When Na2Zr4Au3 in I4/mmm is calculated with r²SCAN+rVV10, the ρ is 8.19 g/cm³, the energy relative to the most stable decomposition products is 54 meV atom⁻¹, the E_coh per atom is 4.54 eV atom⁻¹ and the DOS at the Fermi level is 0.46 per eV per atom.
When Rb2Cu9S6 in P2 is calculated with DFT (r2SCAN), the ρ is 4.71 g/cm³, the energy relative to the most stable decomposition products is 27 meV atom⁻¹, the E_coh per atom is 3.67 eV atom⁻¹ and the DOS at the Fermi level is 0.31 per eV per atom.
When orthorhombic bismuth trichloride in Cmcm, orthorhombic is calculated with DFT (r2SCAN), the ρ is 4.96 g/cm³, the energy relative to the most stable decomposition products is 10 meV atom⁻¹ and the E_coh per atom is 2.68 eV atom⁻¹. In experiments on BiCl3 (Pna21), the density is 4.75 g/cm³ (printed as specific gravity) and the cohesive energy is 951.2 kJ/mol (298 K, enthalpy of atomisation at 298.15 K).
We ran r²SCAN+D4 on monoclinic YCBr in C2/m, monoclinic and found that its ρ is 4.60 g/cm³ and its DOS at the Fermi level is 0.24 per eV per atom.
We ran DFT (r2SCAN) on trigonal LuCu2ScO4 in P-3m1, trigonal and found that its ρ is 6.27 g/cm³, its energy relative to the most stable decomposition products is 40 meV atom⁻¹ and its E_coh per atom is 6.00 eV atom⁻¹.
We ran r²SCAN+rVV10 on orthorhombic BaAu2O4 in Cmmm, orthorhombic and found that its ρ is 8.26 g/cm³, its energy relative to the most stable decomposition products is 113 meV atom⁻¹ and its E_coh per atom is 4.18 eV atom⁻¹.
When tetragonal Th3Ge2 in P4/mbm, tetragonal is calculated with DFT (r2SCAN), the ρ is 10.50 g/cm³, the energy relative to the most stable decomposition products is -4 meV atom⁻¹, the E_coh per atom is 5.87 eV atom⁻¹ and the DOS at the Fermi level is 0.83 per eV per atom. In experiments on it, the density is 10.48 g/cm³ (tetragonal).
When trigonal Ni31Ge6Si6 in P321, trigonal is calculated with DFT-PBEsol, the ρ is 8.56 g/cm³ and the DOS at the Fermi level is 0.65 per eV per atom.
We ran DFT (r2SCAN) on nordenskiöldine (CaSn(BO3)2) and found that its ρ is 4.17 g/cm³, its energy relative to the most stable decomposition products is -16 meV atom⁻¹ and its E_coh per atom is 6.11 eV atom⁻¹. In experiments on it, the density is 4.2 g/cm³ (nordenskiöldine).
We ran DFT-PBE on cubic CaPd3 in Pm-3m, cubic and found that its ρ is 8.48 g/cm³, its E_coh per atom is 3.76 eV atom⁻¹ and its DOS at the Fermi level is 0.87 per eV per atom.
We ran DFT (r2SCAN) on hexagonal AcPdBi in P6_3/mmc, hexagonal and found that its ρ is 10.43 g/cm³, its energy relative to the most stable decomposition products is 6 meV atom⁻¹, its E_coh per atom is 4.33 eV atom⁻¹ and its DOS at the Fermi level is 0.08 per eV per atom.
When orthorhombic Tm3Cu4Ge4 in Immm, orthorhombic is calculated with DFT (r2SCAN), the ρ is 9.41 g/cm³, the energy relative to the most stable decomposition products is -36 meV atom⁻¹ and the DOS at the Fermi level is 0.19 per eV per atom.